Calculations on the Ru(0001) surface with a 2,4-pentanedionate adlayer (1.59 nm² cell, acac: acetylacetonate) with optB88-vdW//rev-vdW-DF2 (remark: not checked against measurements) yield a mean formation energy per adsorbate (0.6 per nm², against CH4(g), H2O(g) and H2(g)) of 3.51 eV, a mean formation energy per adsorbate (1.3 per nm², against CH4(g), H2O(g) and H2(g)) of 3.52 eV, a mean formation energy per adsorbate (1.9 per nm², against CH4(g), H2O(g) and H2(g)) of 3.54 eV, a mean formation energy per adsorbate (2.5 per nm², against CH4(g), H2O(g) and H2(g)) of 3.72 eV, a mean formation energy per adsorbate (3.1 per nm², against CH4(g), H2O(g) and H2(g)) of 3.80 eV and a mean formation energy per adsorbate (3.8 per nm², against CH4(g), H2O(g) and H2(g)) of 4.12 eV.
Calculations on an adlayer of EtCp on Ni-terminated δ-Ni2Si(100) (axes b < a < c) (1.57 nm² cell) with r²SCAN+rVV10//rev-vdW-DF2 (remark: not checked against measurements; lies above a mixture of thinner and denser layers in rev-vdW-DF2) yield a mean formation energy per adsorbate (3.2 per nm², against CH4(g) and H2(g)) of 6.96 eV.
With RPBE//rev-vdW-DF2, we obtain for a homoepitaxial Cu adatom layer on Cu(111) (0.9 nm² cell) (remark: not checked against measurements; lies above a mixture of thinner and denser layers in rev-vdW-DF2) a mean formation energy per adsorbate (4.4 per nm², against Cu(s)) of 0.46 eV, a mean formation energy per adsorbate (6.7 per nm², against Cu(s)) of 0.38 eV, a mean formation energy per adsorbate (8.9 per nm², against Cu(s)) of 0.28 eV, a mean formation energy per adsorbate (11.1 per nm², against Cu(s)) of 0.22 eV, a mean formation energy per adsorbate (13.3 per nm², against Cu(s)) of 0.14 eV and a mean formation energy per adsorbate (15.5 per nm², against Cu(s)) of 0.08 eV.
Calculations on an acetylacetonate adlayer on the Al/Ir-terminated IrAl(110) slab (1.02 nm² cell, acac: acetylacetonate) with optB88-vdW//rev-vdW-DF2 (remark: not checked against measurements; the surface itself rearranges) yield a mean formation energy per adsorbate (2.9 per nm², against CH4(g), H2O(g) and H2(g)) of 3.66 eV.
Calculations on the Ni/Si-terminated NiSi(010) surface with an adsorbed CH3O layer (lattice constants b < a < c) (1.16 nm² cell) with RPBE//rev-vdW-DF2 (remark: not checked against measurements; the surface itself rearranges; at best metastable in rev-vdW-DF2; may be far too high, as forms that rebuild the surface were set aside) yield a mean formation energy per adsorbate (11.3 per nm², against CH4(g), H2O(g) and H2(g)) of 1.60 eV and a mean formation energy per adsorbate (12.1 per nm², against CH4(g), H2O(g) and H2(g)) of 1.91 eV.
With optB88-vdW//rev-vdW-DF2, we obtain for an adlayer of tmm on Ru/Si-terminated CsCl-type RuSi(110) (0.97 nm² cell, tmm: trimethylenemethane) (remark: not checked against measurements) a mean formation energy per adsorbate (1.0 per nm², against CH4(g) and H2(g)) of 3.41 eV, a mean formation energy per adsorbate (2.1 per nm², against CH4(g) and H2(g)) of 3.48 eV, a mean formation energy per adsorbate (3.1 per nm², against CH4(g) and H2(g)) of 3.65 eV, a mean formation energy per adsorbate (4.1 per nm², against CH4(g) and H2(g)) of 4.10 eV and a mean formation energy per adsorbate (5.1 per nm², against CH4(g) and H2(g)) of 4.64 eV.
With RPBE//rev-vdW-DF2, we obtain for the N(CH3)2/MoSi2(110) adlayer (tetragonal, Mo/Si-terminated substrate) (1.25 nm² cell) (remark: not checked against measurements) a mean formation energy per adsorbate (5.6 per nm², against CH4(g), NH3(g) and H2(g)) of 3.10 eV.
With optB88-vdW//rev-vdW-DF2, we obtain for H-covered Ir(111) surface (atomic H adlayer) (1.03 nm² cell) a mean formation energy per adsorbate (15.5 per nm², against H2(g)) of -0.40 eV, a mean formation energy per adsorbate (17.4 per nm², against H2(g)) of -0.36 eV, a mean formation energy per adsorbate (21.3 per nm², against H2(g)) of -0.29 eV and a mean formation energy per adsorbate (23.3 per nm², against H2(g)) of -0.25 eV.
Calculations on bromine adatom layer on the HfN(100) surface exposing both hafnium and nitrogen (1.03 nm² cell) with r²SCAN+rVV10//rev-vdW-DF2 (remark: not checked against measurements; lies above a mixture of thinner and denser layers in rev-vdW-DF2; the program warned about an electronic state) yield a mean formation energy per adsorbate (6.8 per nm², against Br2(g)) of -3.03 eV.
With RPBE//rev-vdW-DF2, we obtain for an adlayer of CH3C on the Si termination of Mo3Si(110) (1.35 nm² cell) (remark: not checked against measurements) a mean formation energy per adsorbate (0.7 per nm², against CH4(g) and H2(g)) of 2.43 eV, a mean formation energy per adsorbate (3.0 per nm², against CH4(g) and H2(g)) of 2.42 eV, a mean formation energy per adsorbate (4.4 per nm², against CH4(g) and H2(g)) of 2.57 eV, a mean formation energy per adsorbate (5.9 per nm², against CH4(g) and H2(g)) of 2.67 eV, a mean formation energy per adsorbate (7.4 per nm², against CH4(g) and H2(g)) of 2.81 eV and a mean formation energy per adsorbate (8.9 per nm², against CH4(g) and H2(g)) of 3.04 eV.
Calculations on CH3C-covered N/Ti-terminated TiN(100) (1.07 nm² cell) with rev-vdW-DF2 (remark: not checked against measurements) yield a mean formation energy per adsorbate (7.5 per nm², against CH4(g) and H2(g)) of 3.08 eV, a mean formation energy per adsorbate (8.4 per nm², against CH4(g) and H2(g)) of 3.18 eV, a mean formation energy per adsorbate (9.3 per nm², against CH4(g) and H2(g)) of 3.30 eV and a mean formation energy per adsorbate (11.2 per nm², against CH4(g) and H2(g)) of 3.52 eV.
With optB88-vdW//rev-vdW-DF2, we obtain for an adlayer of WCp on Si-terminated tetragonal WSi2(112) (1.66 nm² cell) (remark: not checked against measurements; the surface itself rearranges; at best metastable in rev-vdW-DF2; a forced packing, past saturation) a mean formation energy per adsorbate (5.4 per nm², against W(s), CH4(g) and H2(g)) of 6.71 eV.
Calculations on an adlayer of acac on Al-terminated RuAl(100) (1.61 nm² cell, acac: acetylacetonate) with rev-vdW-DF2 (remark: not checked against measurements; lies above a mixture of thinner and denser layers in rev-vdW-DF2) yield a mean formation energy per adsorbate (1.2 per nm², against CH4(g), H2O(g) and H2(g)) of 2.86 eV, a mean formation energy per adsorbate (1.9 per nm², against CH4(g), H2O(g) and H2(g)) of 2.84 eV and a mean formation energy per adsorbate (4.3 per nm², against CH4(g), H2O(g) and H2(g)) of 3.61 eV.
With optB88-vdW//rev-vdW-DF2, we obtain for NH-covered Al-terminated θ-CuAl2(001) (1.46 nm² cell) (remark: not checked against measurements; the surface itself rearranges; at best metastable in rev-vdW-DF2; lies above a mixture of thinner and denser layers in rev-vdW-DF2) a mean formation energy per adsorbate (12.3 per nm², against NH3(g) and H2(g)) of -1.09 eV.
Calculations on an atomic Pt overlayer on Si-terminated PtSi(011), with axes b < a < c (1.58 nm² cell) with optB88-vdW//rev-vdW-DF2 (remark: not checked against measurements) yield a mean formation energy per adsorbate (0.6 per nm², against Pt(s)) of 0.49 eV.
Calculations on a layer of adsorbed C5H5 on a W(110) slab (1.14 nm² cell) with r²SCAN+rVV10//rev-vdW-DF2 (remark: not checked against measurements; a forced packing, past saturation) yield a mean formation energy per adsorbate (4.4 per nm², against CH4(g) and H2(g)) of 5.21 eV.